Relaxed structures from a DFT study of O on N's site at the threading screw (c-type) dislocation in AlN (P63mc)

They can include metastable forms and reference structures, such as a clean host or a free molecule. Learned potentials proposed many of the starting structures, and made any amorphous part.

The defect in the dipole's cell (Al336N335O, net moment 1 μB), relaxed in r2SCAN:
672
Lattice="17.0646 -18.8737 2.4891 20.2065 18.8737 -2.4891 0 0 9.9566" pbc="T T T"
N 26.643 11.682 -1.415
N 17.38 11.672 -1.341
N 15.848 14.333 -1.343
N 20.46 11.69 -1.209
N 23.553 11.692 -1.235
N 18.913 14.403 -1.111
N 22.008 14.402 -1.054
Al 14.233 9.884 -1.03
Al 26.671 9.88 -0.868
Al 15.803 7.22 -0.826
Al 17.353 9.883 -0.771
Al 15.799 12.543 -0.841
N 20.457 17.109 -0.804
Al 25.119 7.186 -0.735
Al 20.455 9.886 -0.655
Al 23.562 9.886 -0.687
Al 25.118 12.578 -0.674
Al 17.35 4.503 -0.554
Al 18.903 7.189 -0.646
Al 22.011 7.187 -0.615
Al 18.9 12.583 -0.631
Al 22.008 12.583 -0.577
Al 20.457 4.495 -0.458
Al 23.577 4.488 -0.505
Al 17.342 15.271 -0.529
Al 20.454 15.277 -0.397
Al 18.907 1.809 -0.225
Al 22.022 1.804 -0.21
N 4.913 4.506 -0.112
N 31.222 1.921 -0.042
Al 23.537 -0.885 0.122
Al 1.801 0.886 0.083
Al 4.896 0.884 0.086
Al 35.958 0.888 0.127
N 7.979 4.612 0.093
Al 14.12 -0.92 0.201
Al 7.939 0.927 0.247
N 9.334 2.073 0.17
N 32.837 4.538 0.207
N 28.019 -2.057 0.286
Al 26.6 -0.927 0.324
Al 32.758 0.963 0.254
N 9.596 7.201 0.399
Al 15.769 -3.577 0.497
Al 25.087 -3.597 0.536
Al 6.452 3.595 0.477
N 11.152 9.881 0.539
N 11.066 -4.498 0.602
N 11.159 4.501 0.586
N 29.807 -4.517 0.661
Al 11.064 1.499 0.671
N 29.696 4.504 0.695
Al 12.666 -3.526 0.826
Al 29.736 -1.332 0.799
Al 7.976 6.346 0.805
N 12.709 7.2 0.756
Al 26.604 -6.348 0.891
Al 31.315 3.553 0.898
Al 9.447 3.77 0.879
N 28.184 7.196 0.892
N 14.26 9.891 0.872
Al 28.112 -3.769 0.954
N 12.874 1.961 1.039
N 26.632 9.879 1.032
N 7.977 -4.485 1.056
N 31.512 -1.926 1.134
N 26.612 4.493 1.147
N 14.282 4.552 1.096
N 15.818 7.208 1.075
N 17.363 9.897 1.128
N 15.81 12.592 1.055
Al 11.13 -6.282 1.181
N 9.56 -1.736 1.222
Al 11.117 6.301 1.164
N 25.08 7.189 1.161
N 20.451 9.894 1.246
N 23.541 9.896 1.213
N 25.09 12.596 1.228
Al 9.572 -8.988 1.324
Al 29.747 -6.31 1.26
N 4.901 -4.476 1.345
N 17.347 4.473 1.346
Al 29.777 6.284 1.288
N 18.903 7.182 1.255
N 21.996 7.183 1.287
Al 12.672 8.993 1.312
N 18.906 12.606 1.268
N 21.998 12.602 1.323
N 28.114 1.756 1.416
N 20.444 4.472 1.443
N 23.542 4.474 1.398
N 17.352 15.31 1.362
Al 9.564 -3.617 1.512
N 6.429 -1.774 1.526
Al 28.221 8.983 1.474
Al 14.225 11.681 1.46
N 20.45 15.303 1.501
Al 8.015 -6.3 1.554
Al 31.332 -3.667 1.622
N 34.426 -1.747 1.618
N 15.77 1.748 1.582
N 25.05 1.768 1.593
Al 28.191 3.629 1.632
Al 12.704 3.68 1.558
Al 14.237 6.343 1.573
Al 15.789 9.004 1.616
N 3.351 -1.769 1.664
N 18.879 1.769 1.676
N 21.981 1.769 1.692
Al 26.659 6.302 1.654
Al 25.104 8.984 1.725
Al 17.34 11.687 1.738
Al 26.651 11.652 1.668
Al 15.764 14.383 1.716
Al 17.336 6.296 1.813
Al 18.894 8.988 1.798
Al 22.001 8.988 1.837
Al 23.553 11.683 1.843
Al 6.468 -3.609 1.915
Al 15.773 3.607 1.916
Al 20.446 6.292 1.917
Al 23.554 6.293 1.872
Al 20.446 11.686 1.867
N 17.302 -0.929 1.996
N 20.422 -0.923 1.989
N 23.524 -0.931 2.027
N 1.796 0.927 1.984
N 4.9 0.931 1.992
N 35.949 0.936 2.023
Al 25.107 3.606 1.982
Al 18.882 14.384 1.965
Al 22 14.378 2.023
Al 3.358 -3.6 2.072
N 14.095 -0.975 2.122
N 7.944 0.941 2.112
Al 18.884 3.601 2.08
Al 21.995 3.6 2.101
Al 7.882 -0.886 2.222
N 26.579 -0.949 2.2
Al 32.817 -0.918 2.229
Al 10.671 -0.717 2.202
Al 14.136 0.947 2.189
N 32.75 0.993 2.164
N 18.867 -14.373 2.326
N 18.87 -3.609 2.264
N 21.982 -3.613 2.285
Al 4.893 -0.91 2.333
Al 29.301 0.592 2.256
Al 17.316 0.911 2.34
Al 26.516 0.899 2.295
Al 20.439 17.069 2.266
N 15.747 -14.365 2.417
N 20.427 -6.294 2.442
N 15.752 -3.615 2.392
N 25.091 -3.628 2.442
Al 1.801 -0.907 2.37
Al 35.966 -0.904 2.369
Al 20.427 0.911 2.378
Al 23.519 0.911 2.377
N 10.973 1 2.433
N 6.471 3.621 2.383
N 17.316 -11.683 2.511
N 20.425 -11.679 2.482
N 18.873 -8.987 2.52
N 17.318 -6.295 2.494
N 23.539 -6.307 2.54
N 23.52 -11.651 2.602
N 15.767 -8.994 2.632
N 21.978 -8.98 2.553
N 14.204 -11.663 2.691
N 25.094 -9.005 2.734
N 14.207 -6.335 2.693
N 12.637 -3.678 2.731
Al 15.741 -1.766 2.732
Al 18.866 -1.78 2.671
Al 21.969 -1.783 2.691
Al 3.351 1.783 2.67
N 9.552 3.697 2.739
N 8.022 6.325 2.705
N 26.636 -6.348 2.79
N 28.164 -3.749 2.822
Al 25.037 -1.792 2.819
N 29.66 -1.153 2.806
Al 6.433 1.785 2.772
Al 34.39 1.78 2.773
N 31.282 3.694 2.8
Al 17.315 -15.291 2.868
Al 20.419 -15.295 2.85
N 12.641 -8.986 2.888
Al 20.423 -4.478 2.919
Al 14.209 -15.281 3.033
Al 18.874 -12.596 3.029
N 11.073 -11.671 2.998
Al 17.326 -4.476 2.971
Al 23.519 -4.49 3.007
Al 9.491 1.851 3.043
Al 4.905 4.485 2.964
Al 15.773 -12.589 3.131
Al 21.967 -12.589 3.077
Al 17.332 -9.895 3.144
Al 20.423 -9.888 3.107
Al 18.878 -7.183 3.073
Al 21.969 -7.18 3.101
N 11.082 -6.298 3.082
Al 28.059 -1.922 3.082
N 11.158 6.278 3.065
Al 23.508 -9.877 3.223
N 9.531 -8.985 3.222
Al 15.789 -7.2 3.195
N 29.775 -6.306 3.16
Al 14.241 -4.535 3.179
Al 7.975 4.522 3.225
Al 32.889 4.541 3.246
N 29.735 6.311 3.189
N 12.708 8.974 3.213
Al 14.23 -9.882 3.326
Al 25.058 -7.212 3.281
Al 26.578 -4.553 3.292
Al 12.726 -1.956 3.318
Al 12.673 -12.569 3.378
N 9.422 -3.722 3.381
Al 31.343 1.957 3.351
N 28.19 8.993 3.374
N 14.254 11.685 3.358
Al 26.629 -9.884 3.472
Al 12.678 -7.198 3.479
N 7.955 -6.328 3.454
N 31.305 -3.574 3.506
N 12.672 3.525 3.455
N 28.074 3.744 3.492
N 14.251 6.274 3.468
Al 9.564 7.191 3.47
N 15.807 8.981 3.514
Al 11.121 -9.891 3.626
Al 28.179 -7.201 3.58
N 26.606 6.334 3.555
N 25.079 8.996 3.625
Al 11.12 9.885 3.62
N 17.36 11.687 3.634
N 26.633 11.672 3.569
N 15.81 14.399 3.599
Al 11.1 -4.51 3.668
Al 29.709 -4.525 3.742
Al 11.074 4.497 3.684
N 17.349 6.271 3.712
N 18.904 8.978 3.697
N 21.997 8.984 3.739
N 23.547 11.699 3.744
Al 9.565 -7.206 3.84
N 6.426 -3.575 3.825
N 10.962 -1.372 3.799
N 29.605 1.343 3.84
N 15.789 3.564 3.807
Al 29.749 4.523 3.762
N 20.446 6.274 3.817
N 23.536 6.277 3.775
Al 12.663 7.191 3.846
N 20.453 11.693 3.769
N 25.078 3.573 3.895
Al 14.223 9.89 3.949
N 18.902 14.402 3.868
N 22.007 14.404 3.925
N 3.337 -3.572 3.972
N 18.888 3.574 3.979
N 21.984 3.573 4.001
Al 28.216 7.206 3.961
N 7.902 -0.867 4.069
N 32.779 -0.865 4.139
N 14.128 0.868 4.104
Al 14.2 4.489 4.15
Al 26.661 9.878 4.115
Al 15.781 12.586 4.116
Al 7.965 -4.593 4.173
Al 9.285 -2.054 4.205
Al 31.072 -1.746 4.163
N 4.879 -0.876 4.232
N 26.535 0.849 4.152
N 17.311 0.878 4.233
Al 15.777 7.194 4.151
Al 25.091 7.219 4.246
Al 17.338 9.887 4.202
N 20.471 17.104 4.168
N 1.791 -0.878 4.269
N 35.948 -0.875 4.262
N 20.425 0.882 4.277
N 23.514 0.878 4.279
Al 12.463 1.768 4.261
Al 27.944 2.043 4.251
Al 26.613 4.595 4.269
Al 18.886 7.189 4.33
Al 20.446 9.888 4.323
Al 23.551 9.897 4.292
Al 18.893 12.582 4.346
Al 25.116 12.582 4.304
Al 4.899 -4.503 4.424
Al 17.316 4.495 4.421
Al 21.996 7.193 4.365
Al 22.004 12.586 4.402
Al 17.332 15.267 4.444
Al 20.435 4.498 4.519
Al 23.543 4.501 4.476
N 15.806 -1.822 4.627
N 18.89 -1.809 4.57
N 21.991 -1.811 4.593
Al 34.343 -1.798 4.636
N 3.379 1.81 4.57
Al 15.71 1.805 4.602
Al 20.454 15.274 4.578
Al 3.344 -1.807 4.748
Al 6.43 -1.808 4.663
N 25.085 -1.819 4.718
N 6.517 1.809 4.673
Al 18.863 1.809 4.747
Al 25.065 1.812 4.732
N 34.452 1.831 4.666
N 17.312 -15.257 4.768
N 20.424 -15.261 4.751
N 20.437 -4.499 4.82
Al 21.975 1.811 4.776
N 14.195 -15.245 4.928
N 18.876 -12.576 4.93
N 17.331 -4.504 4.87
N 23.548 -4.508 4.91
O 27.965 -1.999 4.902
N 9.698 1.856 4.901
N 4.938 4.498 4.867
N 15.761 -12.569 5.031
N 21.984 -12.572 4.978
N 17.328 -9.893 5.043
N 20.433 -9.884 5.008
N 18.882 -7.193 4.973
N 21.989 -7.19 5.002
N 23.538 -9.88 5.122
N 15.788 -7.222 5.094
N 14.266 -4.611 5.075
Al 17.346 -0.88 5.069
Al 20.436 -0.881 5.069
Al 23.525 -0.876 5.12
Al 1.819 0.886 5.06
Al 4.934 0.881 5.075
Al 35.994 0.888 5.091
N 8.057 4.514 5.115
N 32.915 4.628 5.14
Al 17.31 -17.087 5.171
N 14.211 -9.87 5.224
N 25.096 -7.214 5.178
N 26.64 -4.543 5.185
N 12.912 -2.071 5.151
Al 14.306 -0.924 5.228
Al 26.617 -0.876 5.226
Al 8.127 0.922 5.177
N 31.563 2.087 5.185
N 12.651 -12.528 5.269
Al 18.886 -3.576 5.344
Al 32.947 0.926 5.255
Al 18.872 -14.393 5.404
N 26.664 -9.891 5.372
N 12.648 -7.2 5.381
Al 21.983 -3.58 5.364
N 9.61 7.193 5.368
Al 15.771 -14.389 5.496
N 11.09 -9.881 5.527
N 28.222 -7.206 5.479
Al 20.431 -6.277 5.522
Al 15.791 -3.593 5.459
Al 25.07 -3.587 5.53
Al 6.477 3.579 5.472
N 11.156 9.883 5.519
Al 17.332 -11.694 5.589
Al 20.424 -11.688 5.56
Al 18.882 -8.985 5.597
Al 21.973 -8.978 5.635
Al 17.34 -6.284 5.569
Al 23.529 -6.285 5.623
N 11.087 -4.498 5.567
N 29.75 -4.493 5.633
N 11.18 4.5 5.577
Al 23.511 -11.674 5.691
Al 15.796 -8.998 5.713
N 9.536 -7.196 5.741
Al 11.182 -1.497 5.651
Al 29.85 1.487 5.69
N 29.735 4.513 5.657
N 12.706 7.19 5.743
Al 14.235 -11.669 5.764
Al 25.075 -8.996 5.814
Al 14.267 -6.345 5.786
Al 9.58 3.527 5.801
Al 8.018 6.292 5.776
N 14.26 9.883 5.847
Al 26.621 -6.314 5.868
Al 12.798 -3.768 5.861
Al 28.131 -3.591 5.882
Al 31.449 3.778 5.918
N 28.188 7.209 5.862
Al 12.678 -8.99 5.965
N 9.373 -1.958 6.017
N 14.27 4.486 6.032
N 15.812 7.188 6.047
N 26.643 9.901 6.014
N 15.844 12.546 6.016
Al 11.124 -11.674 6.084
Al 11.128 -6.299 6.147
N 7.964 -4.549 6.077
N 31.126 -1.751 6.11
N 28.034 1.952 6.068
N 25.082 7.208 6.147
N 17.369 9.876 6.101
Al 29.723 -6.281 6.245
N 12.686 1.738 6.199
N 26.619 4.547 6.172
Al 11.115 6.283 6.154
N 18.906 7.176 6.231
N 20.456 9.89 6.225
N 23.545 9.903 6.193
N 18.917 12.596 6.247
N 25.103 12.608 6.204
Al 9.573 -8.989 6.299
N 4.899 -4.469 6.324
N 17.348 4.476 6.324
Al 29.78 6.301 6.259
N 21.999 7.181 6.266
Al 12.675 8.986 6.291
N 22.007 12.603 6.302
N 20.452 4.47 6.421
N 23.551 4.468 6.376
Al 14.238 11.672 6.428
N 17.384 15.303 6.354
Al 9.542 -3.677 6.538
Al 31.271 -3.586 6.508
N 34.449 -1.769 6.546
N 15.82 1.776 6.506
Al 12.683 3.619 6.488
Al 14.232 6.3 6.527
Al 28.228 8.996 6.452
N 20.471 15.304 6.477
Al 8.009 -6.339 6.556
N 3.367 -1.766 6.649
N 6.477 -1.746 6.559
N 25.136 1.741 6.628
N 18.901 1.771 6.649
Al 28.2 3.66 6.624
Al 15.788 8.988 6.588
Al 26.676 11.686 6.646
N 22.01 1.766 6.677
Al 26.663 6.338 6.657
Al 25.111 9.002 6.708
Al 17.36 11.656 6.715
Al 15.844 14.288 6.71
Al 17.338 6.295 6.791
Al 18.901 8.979 6.776
Al 22.007 8.988 6.816
Al 20.457 11.682 6.846
Al 23.565 11.69 6.821
Al 6.473 -3.604 6.894
Al 15.781 3.611 6.894
Al 20.451 6.289 6.896
Al 23.561 6.292 6.851
Al 18.913 14.373 6.946
N 17.349 -0.928 6.974
N 20.455 -0.923 6.97
N 23.581 -0.931 7.016
N 1.823 0.926 6.961
N 4.944 0.932 6.97
N 35.993 0.935 6.998
Al 25.126 3.602 6.967
Al 22.019 14.379 7.001
N 17.332 -17.058 7.07
Al 3.361 -3.598 7.054
N 26.811 -0.964 7.126
N 14.302 -0.939 7.093
N 8.151 0.978 7.097
N 32.957 0.961 7.131
Al 18.893 3.602 7.056
Al 22.007 3.598 7.084
N 18.887 -3.609 7.245
Al 8.11 -0.944 7.166
Al 11.578 0.719 7.181
Al 14.367 0.888 7.202
Al 26.8 0.96 7.245
N 18.883 -14.373 7.305
N 22 -3.611 7.264
Al 1.819 -0.907 7.348
Al 4.931 -0.908 7.315
Al 36.005 -0.905 7.337
Al 33.067 -0.837 7.295
Al 30.3 -0.691 7.285
Al 17.357 0.913 7.315
Al 20.48 17.068 7.252
N 15.771 -14.359 7.395
N 20.437 -6.296 7.422
N 15.775 -3.618 7.365
N 25.118 -3.612 7.426
N 11.273 -0.997 7.412
Al 20.454 0.911 7.357
Al 23.577 0.911 7.361
N 29.952 1.007 7.447
N 6.493 3.618 7.367
N 17.327 -11.679 7.489
N 20.438 -11.682 7.462
N 18.881 -8.988 7.498
N 21.99 -8.986 7.534
N 17.329 -6.298 7.47
N 23.551 -6.299 7.522
N 23.546 -11.678 7.587
N 15.777 -8.985 7.612
Al 3.377 1.783 7.644
N 14.227 -11.634 7.663
N 25.103 -9.004 7.711
N 14.224 -6.321 7.687
N 12.694 -3.693 7.72
Al 18.898 -1.779 7.654
Al 22.008 -1.781 7.671
Al 6.505 1.768 7.707
N 9.609 3.68 7.707
N 8.036 6.335 7.668
Al 17.332 -15.29 7.847
Al 20.436 -15.295 7.828
N 26.657 -6.336 7.759
N 28.219 -3.667 7.776
Al 15.814 -1.783 7.753
Al 25.155 -1.761 7.762
Al 34.468 1.805 7.792
N 31.345 3.725 7.773
N 12.646 -8.976 7.866
Al 17.341 -4.481 7.946
Al 20.439 -4.478 7.898
Al 4.917 4.478 7.945
Al 14.233 -15.272 7.993
Al 18.883 -12.595 8.008
N 11.089 -11.657 7.987
N 11.088 -6.273 8.048
Al 23.541 -4.477 7.991
Al 12.755 -1.849 8.024
Al 15.784 -12.581 8.105
Al 21.98 -12.597 8.059
Al 17.338 -9.892 8.123
Al 20.431 -9.89 8.086
Al 18.886 -7.184 8.051
Al 21.981 -7.181 8.08
N 29.78 -6.293 8.147
Al 31.4 1.888 8.074
N 11.163 6.299 8.056
Al 23.524 -9.891 8.2
N 9.537 -8.966 8.2
Al 15.801 -7.194 8.182
Al 14.271 -4.519 8.206
Al 26.622 -4.534 8.238
Al 8.003 4.535 8.153
N 29.736 6.277 8.16
N 12.714 8.983 8.19
Al 14.241 -9.864 8.306
Al 25.074 -7.206 8.253
Al 9.52 1.957 8.294
Al 32.918 4.536 8.272
N 14.275 11.667 8.329
Al 12.712 -12.519 8.364
Al 26.635 -9.891 8.449
N 31.458 -3.705 8.397
N 9.575 -3.521 8.436
Al 28.208 -1.95 8.393
N 12.825 3.724 8.358
N 14.292 6.328 8.428
N 28.195 8.979 8.352
Al 12.682 -7.186 8.453
N 7.996 -6.269 8.451
N 28.221 3.488 8.535
Al 9.566 7.194 8.453
N 15.824 8.992 8.489
Al 11.125 -9.876 8.608
Al 28.189 -7.195 8.563
Al 11.146 4.51 8.643
N 26.651 6.269 8.551
N 25.096 8.979 8.605
Al 11.122 9.88 8.597
Al 11.172 -4.494 8.665
Al 29.789 -4.5 8.719
N 17.365 6.277 8.694
N 23.552 6.266 8.75
N 18.916 8.974 8.677
N 22.005 8.979 8.717
Al 9.583 -7.186 8.831
N 6.458 -3.56 8.785
N 29.942 -1.397 8.838
N 11.285 1.375 8.777
N 15.822 3.577 8.803
Al 29.812 4.485 8.755
N 20.459 6.271 8.796
Al 12.681 7.204 8.812
N 25.11 3.554 8.858
N 3.36 -3.571 8.952
N 14.347 0.87 9.049
N 18.912 3.573 8.955
N 22.009 3.57 8.982
Al 28.233 7.188 8.951
Al 8.047 -4.486 9.131
N 8.118 -0.863 9.081
N 32.981 -0.861 9.118
Al 14.282 4.594 9.149
Al 9.781 -1.765 9.241
N 1.823 -0.877 9.246
N 4.937 -0.875 9.208
N 36.007 -0.872 9.235
N 26.773 0.842 9.171
N 17.371 0.879 9.215
Al 12.962 2.056 9.183
Al 26.7 4.477 9.22
Al 31.594 -2.056 9.272
N 20.462 0.88 9.255
N 23.58 0.873 9.252
Al 4.931 -4.491 9.399
Al 28.421 1.74 9.447
N 3.352 1.812 9.543
Al 6.536 -1.801 9.579
N 18.872 -1.806 9.554
N 21.991 -1.811 9.569
N 6.439 1.825 9.602
Al 15.819 1.81 9.643
Al 25.179 1.792 9.646
N 17.326 -15.256 9.748
N 20.438 -15.261 9.728
Al 3.384 -1.805 9.719
N 15.732 -1.806 9.654
N 25.099 -1.821 9.662
Al 34.466 -1.809 9.685
N 34.38 1.822 9.692
N 17.309 -4.495 9.848
N 20.431 -4.495 9.798
N 14.217 -15.238 9.899
N 18.879 -12.573 9.908
N 23.549 -4.506 9.891
N 12.549 -1.853 9.882
N 15.767 -12.561 10.006
N 21.988 -12.577 9.958
N 17.323 -9.881 10.023
N 20.431 -9.883 9.987
N 18.874 -7.187 9.952
N 21.985 -7.189 9.979
Al 20.432 -0.883 10.045
N 23.535 -9.883 10.096
N 15.764 -7.191 10.079
N 26.625 -4.608 10.132
N 14.189 -4.512 10.097
Al 17.315 -0.878 10.057
Al 17.338 -17.086 10.153
N 14.209 -9.864 10.205
N 25.086 -7.23 10.151
N 12.668 -12.533 10.262
Al 18.876 -3.575 10.321
Al 21.982 -3.579 10.341
Al 18.882 -14.392 10.382
N 26.664 -9.891 10.35
N 12.635 -7.192 10.351
Al 15.784 -14.379 10.471
Al 20.427 -11.688 10.538
N 11.088 -9.883 10.505
N 28.225 -7.211 10.465
Al 20.427 -6.275 10.499
Al 17.333 -11.686 10.568
Al 18.88 -8.98 10.576
Al 21.972 -8.978 10.61
Al 17.33 -6.274 10.551
Al 23.526 -6.287 10.596
Al 23.516 -11.676 10.66
Al 15.787 -8.98 10.692
N 9.54 -7.191 10.728
Al 14.243 -11.662 10.751
Al 25.069 -9.005 10.79
Al 14.227 -6.291 10.758
Al 12.675 -8.982 10.944
Al 11.123 -11.682 11.057
N 17.304 -17.06 12.053
